Simulation summary

formula	symmetry	system	functional	remark	result
TaIn	No. 198	-	hybrid DFT (HSE06)	-	average DOS within approximately ±0.2 eV of the Fermi level 0.651 states/eV per atom
MgVGe	No. 129	at 6 GPa	r2SCAN+SOC	-	volume per atom 15.7 Å^3/atom
Ca<sub>2</sub>Au	No. 64	-1% uniaxial strain along [100]	DFT (r2SCAN)	-	a-axis length 4.392 angstrom; lattice constant b 7.060 angstrom; c lattice constant 13.19 angstrom; theoretical density 4.503 g/cm³; mean nearest-neighbor separation 2.926 angstrom; minimum distance from Ca to its nearest neighbors 2.926 angstrom
Ca<sub>2</sub>MgTe<sub>3</sub>	No. 164	-	HSE06+BSE	-	index of refraction at 589 nm (excitons included) 2.968
RuMo3C2N2	P-3m1	-	DFT-PBEsol	-	average DOS within approximately ±0.2 eV of the Fermi level 0.395 states/eV per atom; shear modulus (VRH average) 242.0 GPa; VRH Young's modulus 598.1 GPa; elastic stiffness constant C<sub>11</sub> 643.1 GPa; elastic stiffness constant C<sub>12</sub> 212.1 GPa; elastic stiffness constant C<sub>13</sub> 214.8 GPa
MnRh2Ti	Fm-3m	-	optB86b-vdW	-	average DOS within approximately ±0.2 eV of the Fermi level 0.362 states/eV per atom; mean Fermi velocity ⟨v<sub>F</sub>⟩ 3.530 10⁵ m/s; spin polarisation near the Fermi level -21.70 %; largest atomic spin magnetic moment 3.706 μB
Ba<sub>4</sub>SeTe<sub>3</sub>	No. 65	+0.8% biaxial strain in the (001) plane	hybrid DFT (HSE06)	-	calculated band-gap energy 2.38 eV
HfTiMoCu	F-43m	-	MS1	-	E<sub>form</sub> -0.12 eV atom⁻¹
Cd<sub>6</sub>ZnS<sub>7</sub>	No. 160	-	DFT (r2SCAN)	-	a-axis length 4.100 angstrom; c lattice constant 70.75 angstrom; theoretical density 4.663 g/cm³; mean nearest-neighbor separation 2.497 angstrom
Fe₂ErSi₂	I4/mmm	under biaxial strain of +2% in the (001) plane	DFT (r2SCAN)	doubtful	average DOS within approximately ±0.2 eV of the Fermi level 0.839 states/eV per atom; strain energy per atom 6.276 meV atom⁻¹; direction-averaged in-plane stress σ<sub>ip</sub> (positive for tension) 4.526 GPa
BaMgPO<sub>4</sub>F	No. 15	-	TM	-	conduction-band effective mass 0.45 m_e
La<sub>2</sub>AgIn<sub>3</sub>	No. 156	at 4.5 GPa	r2SCAN+SOC	-	volume per atom 26.0 Å^3/atom
ScGa2Al2N5	R3m	-	DFT (r2SCAN)	-	calculated direct gap E<sub>g</sub>,dir 3.052 eV
Pb<sub>7</sub>S<sub>5</sub>Se<sub>2</sub>	No. 166	-	hybrid DFT (HSE06)	-	calculated direct gap E<sub>g</sub>,dir 0.815 eV
Sc5AlN6	Pmmm	-	DFT-PBEsol	without LO-TO splitting	highest phonon wavenumber at q = 0 (without LO–TO splitting) 688 cm^-1
TaNi2Sn	Fm-3m	-	DFT (LDA)	-	calculated band-gap energy 0.00 eV